Calculated properties

HSE06 ΔSCF on r2SCAN+rVV10 geometries run on bare GaN(10-10), surface Ga atom (bonded to H and 3 N; 0.1 Å above the adsorbate-free surface's top heavy atom; one of 2 alike) beside reacted Si2H6 (split into H4Si2 (on N) and 2 × H (on Ga)), coverage 1.01 per nm² (remark: its lab check passed, but had no case like this; its calibration, in a metal, may not carry over; other products may be lower) finished: Ga 2p3/2 core-level binding energy (CLBE, from the surface's pre-adsorption vacuum level, aligned to one measured peak) = 1121.85 eV
PBEsol ΔSCF on r2SCAN+rVV10 geometries run on bare β-Ga2O3(010), surface Ga atom (bonded to 3 O, and to Cl of the adsorbate; 0.2 Å below the adsorbate-free surface's top heavy atom) beside reacted AlMe2Cl (split into CH3AlCl (on Ga and O) and CH3 (on Ga)), coverage 0.73 per nm² (remark: its lab check passed, but had no case like this; the surface is metastable, as it has a lower form; its calibration, in a metal, may not carry over; other products may be lower) finished: Ga 2p3/2 core-level binding energy (CLBE, from the surface's pre-adsorption vacuum level, aligned to one measured peak) = 1123.06 eV